DFT results

Pt2SiS6 in C2/m, no. 12 / r2SCAN+rVV10 / shear modulus of elasticity: 31 GPa / modulus of elasticity in tension: 76 GPa
Pd6MgBa2 in Fm-3m, no. 225 / r2SCAN meta-GGA / theoretical density: 8.20 g/cc / cohesive energy E_c: 3.81 eV atom⁻¹ / total DOS at the Fermi energy: 0.244 per eV per atom
Mo2TaN in P4/nmm, no. 129 / r2SCAN meta-GGA / E_f: -0.6 eV atom⁻¹
TiNF in Pmn21, no spin / r2SCAN meta-GGA / calculated E_gap: 1.7 eV
ZnSiBi2 in I-42d, no. 122 / r2SCAN+rVV10 / shear modulus of elasticity: 25 GPa / modulus of elasticity in tension: 64 GPa
Sr3Ge2O7 in I4/mmm, no. 139 / r2SCAN meta-GGA / net magnetic moment μ: 0.0 μB per atom
TiGeO4 in Cmmm, no. 65, temperature: 300, grain: 20 / r2SCAN meta-GGA / lattice thermal conductivity κ_L in the c direction at 300 K from the phonon BTE with the r2SCAN functional: 28.75 W m-1 K-1
NaNbO3 in R3m / r2SCAN meta-GGA / E_f: -2.7 eV atom⁻¹; vs expt.: NaNbO3 (orthorhombic, Pbcm): formation enthalpy -1287 kJ/mol (298 K)